First-principles data

r²SCAN run on Ir₄NiAu (space group #123) finished: density = 19.98 g/cm³, mean distance to the nearest neighbour = 2.641 Å, lattice constant a = 2.731 Å, lattice constant c = 11.41 Å, mean distance from the Ir site to its 12 nearest neighbours = 2.708 Å